DFT results

* Mg2GeSiN4 (010) (space group #31), 11.4 Å thick: r2SCAN CBM depth below vacuum 2.12 eV
* Ba2ThCu2Se5 (010) (space group #12), 6.3 Å thick: r2SCAN CBM depth below vacuum 3.35 eV
* HfSnS4, substitutional P impurity at the S site (PS) (next to 1 Hf and 2 Sn) in a sheet, 6.25% P-doped: r2SCAN (remark: doubtful) CBM depth below vacuum 5.83 eV
* CdSnS2 (11-20) (space group #186), 6.0 Å thick: LDA CBM depth below vacuum 3.61 eV